When scheelite-type CaMoO4 [I41/a] is calculated with GGA-PBEsol, the lattice constant a is 5.210 Å, the lattice constant c is 11.31 Å, the density is 4.329 g/cm³, the mean distance to the nearest neighbour is 1.887 Å, the shortest distance from O to its first shell of neighbours is 1.780 Å and the longest distance from O to its first shell of neighbours is 1.780 Å. As measured, it has a = 5.23, c = 11.44 Å and a density of 4.28 g/cm³ (scheelite).
We ran r²SCAN on Hf2ZrNi4Si4 [Immm] and found that its lattice constant a is 3.831 Å, its lattice constant b is 6.358 Å, its lattice constant c is 12.59 Å, its density is 8.616 g/cm³, its mean distance to the nearest neighbour is 2.446 Å and its shortest distance from Ni to its first shell of neighbours is 2.329 Å.
We ran GGA-PBEsol on inverse spinel magnesium orthotitanate [Imma] (+1.5% biaxial strain in the (010) plane) and found that its lattice constant a is 6.019 Å, its lattice constant b is 5.911 Å, its lattice constant c is 8.600 Å, its density is 3.484 g/cm³, its mean distance to the nearest neighbour is 1.977 Å and its shortest distance from Mg to its first shell of neighbours is 1.968 Å. Experiment gives unstrained Mg2TiO4 (Fd-3m) a density of 3.52 g/cm³ (single crystal, synthetic octahedral crystals, specific gravity).
When Nb4GaC2 [R-3m] is calculated with r²SCAN, the lattice constant a is 3.139 Å, the lattice constant c is 35.35 Å, the density is 7.687 g/cm³, the mean distance to the nearest neighbour is 2.279 Å, the shortest distance from Ga to its first shell of neighbours is 2.841 Å and the longest distance from Ga to its first shell of neighbours is 3.139 Å.